Crystal  Case  Method  Remark  Result
gaseous BCl2(OH)⁻  doublet, anion of: dichloro(hydroxy)borane  ωB97X-D3(BJ)  the ion is at best metastable  B partial atomic charge (Hirshfeld) -0.12 e; lowest Hirshfeld partial charge on any Cl atom -0.34 e; most positive chlorine Hirshfeld atomic charge -0.30 e; hydroxo ligand Hirshfeld charge q(OH) -0.23 e; Hirshfeld spin population on the B atom 0.67; lowest Hirshfeld spin population among the chlorine atoms 0.11
gas-phase reaction La(SH)3 → La(SH)2 + SH  -  a collision-limit estimate on ωB97M(2)//PBE0-D3(BJ)  not checked against measurements  log10 k_∞ (s⁻¹), upper bound, 200 °C -24.9; log10 k_∞ (s⁻¹), upper bound, 300 °C -17.4; log10 k_∞ (s⁻¹), upper bound, 400 °C -12.1
amorphous InGaZnO₄ quenched at 270 K/ps  O atom (bonded to 2 Ga and 1 Zn; 3.42 Å from the defect) at interstitial H (charge +1; as a hydroxyl; nearest metals Ga at 2.3 Å, Zn at 2.5 Å, Zn at 2.7 Å, In at 2.8 Å and In at 3.5 Å)  r²SCAN  such values missed their lab check; a learned potential made the glass; includes a lasting rearrangement of the glass  ¹⁷O quadrupolar coupling constant C_Q 5.48 MHz; EFG asymmetry parameter η 0.21
MeCHO adsorbed on α-cristobalite SiO2(101) with 2.4 OSiMe3 and 2.4 OH per nm²  non-dissociative adsorption, θ = 0.61 nm⁻²  ωB97M-V//r²SCAN+rVV10  not checked against measurements; distant slab atoms move, so it may depend on the cell's size; one of several forms of this termination; at best metastable, as a reacted form is lower in r2SCAN+rVV10  E_slab+ads − E_slab − E_ads,free -0.71 eV
AlEt3 adsorbed on bare RuAl(110)  non-dissociative adsorption, θ = 1.00 nm⁻²  r²SCAN+rVV10  -  surface deformation energy 0.32 eV; E_def(adsorbate) 1.58 eV; interaction energy (E_int) of the distorted fragments, adsorbate and surface -4.63 eV; E_c^nl contribution to E_ads -0.76 eV
organosilica glass (SiCOH) with Si:CH3 = 3:1 (model composition Si₃₀C₁₀O₅₅H₃₀)  reaction Si-CH3 + H2O → Si-OH + CH4 of one molecule with one Si-CH3 bond, one representative site, d(Si–C) = 1.83 Å, attacked Si bound to 3 O + 1 C, leaving C to 3 H + 1 Si, ∠Si–C–X = 110°, 111°, 111°  r²SCAN+rVV10  the glass is a bond-switching model  zero-point energy correction to the pre-reaction complex energy (relative to the free gas and the empty glass) 0.07 eV; zero-point energy (ZPE) contribution to the transition state energy, referenced to the isolated molecule and the empty glass -0.02 eV; zero-point energy correction to the energy of reaction (from the gas-phase molecule and the empty glass, with the by-product released as free gas) 0.03 eV
interstitial Cl in amorphous In-Zn-O with an In/Zn atomic ratio of 1/3  site where it sits as a chloride ion in charge state -1, Cl bonded to two Zn atoms at 2.23 and 2.63 Å, E_F at the CBM, relative to ½Cl₂  HSE06 (relaxed in HSE06)  a learned potential made the glass; not checked against measurements; one site in one model  defect formation energy E^f[X^q] for q = -1 -0.21 eV
a-Ta₂O₅ (4.7 OH/nm²)  reaction [C4H9O3P]H* + MoO2Cl2 → [C4H9O3P]MoO2Cl* + HCl at a full inhibitor layer of butylphosphonic acid (bound by BuPO3H2 + OH* → PC4H10O3* + H2O; 4.7 per nm²), lateral cell area 1.27 nm², under 10 Pa of gas  transition-state theory on HSE06-D3(BJ)//r²SCAN+rVV10  not checked against measurements; one patch of a glass that a learned potential made; the slab has a lower form; with estimated vibrations  E_a(from adsorbed state, 400 °C) in the Arrhenius rate law 1.15 eV; log10 k_fwd (k_fwd in s⁻¹, adsorbed reactant) at 400 °C 4.0; common logarithm of the rate coefficient for the reverse process (per second) at 400 °C 12.3; log10 of the reactive sticking probability at 400 °C -9.2
the 180° domain wall on (100) in polar orthorhombic (Pca21) Hf0.5Zr0.5O2  with the tetragonal pattern kept and the polar layers in register, cations ordered in planes that alternate along a  HSE06 on r²SCAN+rVV10 geometries  not checked against measurements  calculated band gap (of a single domain, on the supercell's k-mesh) 5.7 eV; calculated band gap (with the walls, on the supercell's k-mesh) 5.6 eV; VBM shift relative to a single domain 0.04 eV; change in conduction band minimum from the single-domain value -0.06 eV
clean Cu(111) vs. SiOCH modelled as methylated a-SiO₂ with 2.8 Si-CH₃/nm² and 1.4 OH/nm²  initial uptake of bis(ethylcyclopentadienyl)ruthenium after the inhibitor 1,3-dimethylimidazol-2-ylidene (100 Pa; a full layer wherever it stays), precursor partial pressure 10 Pa  transition-state theory on r²SCAN+rVV10 (no better than guessing on published processes)  this method missed its lab check on sticking probabilities; first steps on ideal surfaces, not a film's selectivity; one patch of a glass that a learned potential made; the slab may have a lower form; this approach missed its lab check on selectivity; uptake on Cu(111) is rough; uptake on SiOCH may be too high  log10 of the uptake rate ratio of Cu(111) to SiOCH at 250 °C -1.4; log10 of the uptake rate ratio of Cu(111) to SiOCH at 350 °C -1.8
Y + Os system (two neutral atoms in free space)  lowest-energy state found, zero impact parameter, as a function of c.m. collision energy  scalar-relativistic CCSD(T)  not checked against measurements  minimum approach distance at an energy of 300 eV 0.943 Å; minimum approach distance at an energy of 1000 eV 0.707 Å
AlN(0001), with NH2 on three in four of the top Al atoms and NH3 on the rest, carrying the product of N-H* + MoF6 → N-MoF5* + HF  H2 adsorbed, 1.00 nm² cell  r²SCAN+rVV10  not checked against measurements; the polar slab has an unscreened field; the precursor's own reaction is doubtful; the reference surface relaxed to a lower form  molecular ΔE_ads (negative for binding) -0.09 eV
gas-phase dissociative electron attachment e⁻ + ZrCl2(NMe2) → ZrCl2 + NMe2⁻  -  CCSD(T)//ωB97X-D3(BJ)  not checked against measurements  thermochemical reaction threshold ΔE(0 K) 3.76 eV
loss of one I atom from adsorbed MoO₂I₂ to the Mo(110) surface, leaving MoO₂I* and I*, at an oxygen precoverage of 10.7 atoms per nm²  A = 1.12 nm²  RPBE//rev-vdW-DF2  the layer has a lower arrangement that the search missed; the barrier may be far too high, as the path may not begin at the reactant's lowest pose; the layer rearranges into a higher form than its reference, and a lower one may exist; no saddle was found on the path  barrier along the proposed path, relative to the gas-phase reactant -0.54 eV; change in energy of the proposed path's highest point on going from the clean to the covered surface, both measured from the gas 3.14 eV
MgZn2-type LuOs₂  cell and coordinates from the r²SCAN meta-GGA  r²SCAN  -  ρλ along the a axis at constant λ 15.8 ×10⁻¹⁶ Ω m²; resistivity–mean free path product for transport along c, constant-λ approximation 6.37 ×10⁻¹⁶ Ω m²; ρ_0λ from the directionally averaged conductivity in the constant-mean-free-path approximation 10.6 ×10⁻¹⁶ Ω m²
Cu(100) + 3.9 Cl/nm² (adsorbed on the bare surface)  removal of one surface atom as CuCl(g), cell area 1.01 nm²  RPBE//r²SCAN+rVV10  not checked against measurements; an upper bound  removal energy at the easiest site found, with any ligands taken from the surface 2.79 eV